DFT results

HSE06 run on K2MnI2Cl4 (I4/mmm) finished: magnetic moment per atom = 0.33 μB per atom